{"compound": "a free-standing (010) film of 6 cation layers cut from polar orthorhombic (Pca21) HfO2", "system": "polar axis c, with 2 × (O replaced by 2 F) on each face per 26 Å² cell", "method": "LDA on r2SCAN+rVV10 geometries", "remark": "not checked against measurements", "surface energy γ (mean of both faces, relative to the crystal and free HF and H2O at 0 K) [J/m²]": -1.10, "energy above the monoclinic bulk (space group P21/c), with HF and H₂O referenced to the free molecules at 0 K [meV per cation]": -252.8, "energy of the parent bulk crystal relative to the bulk monoclinic (P21/c) phase [meV per cation]": 48.6, "reaction energy relative to the bare film per O replaced by 2 F, consuming HF and releasing H₂O (negative if favorable) [eV]": -2.655, "magnitude of the vacuum-level step across the film [eV]": 0.00}
{"compound": "a free-standing (010) film of 6 cation layers cut from polar orthorhombic (Pca21) Hf0.5Zr0.5O2", "system": "polar axis c, Hf and Zr in alternate planes, with 1 NH3 taken up on each face per 27 Å² cell", "method": "r2SCAN+rVV10", "remark": "not checked against measurements", "surface energy γ (mean of both faces, relative to the crystal and free NH3 at 0 K) [J/m²]": 1.18, "relative energy ΔE taking the bulk m-phase (P21/c) and isolated NH₃ at 0 K as zero [meV per cation]": 363.8, "energy of the parent bulk crystal relative to the bulk monoclinic (P21/c) phase [meV per cation]": 38.7, "energy of adsorption on the initially bare film, per NH₃ (negative when energetically favoured) [eV]": -1.699}
{"compound": "a free-standing (100) film of 6 cation layers cut from polar orthorhombic (Pca21) ZrO2", "system": "polar axis c, with 3 H2O taken up on each face per 26 Å² cell", "method": "r2SCAN on r2SCAN+rVV10 geometries", "remark": "the same calculation in r2SCAN+rVV10 missed its lab check", "surface energy γ (mean of both faces, relative to the crystal and free H2O at 0 K) [J/m²]": -0.51, "energy of adsorption on the initially bare film, per H₂O (negative when energetically favoured) [eV]": -1.076}